We ran optB88-vdW on wurtzite ZnSe (uniaxial strain ∥ [1-100]: -2.25%, transverse dimensions constant) and found that its electron effective mass is 0.09 mₑ. When unstrained ZnSe (cubic, F-43m) is measured, the electron mass is 0.16 m_e. When RbZnCrF6 [#149] is calculated with PET-OMat-S (machine-learned potential), the Voigt–Reuss–Hill shear modulus is 14.11 GPa, the Young's modulus (Voigt–Reuss–Hill average) is 37.23 GPa, the elastic stiffness constant C11 is 71.68 GPa, the elastic stiffness constant C12 is 37.05 GPa, the elastic stiffness constant C13 is 19.92 GPa and the elastic stiffness constant C33 is 37.16 GPa.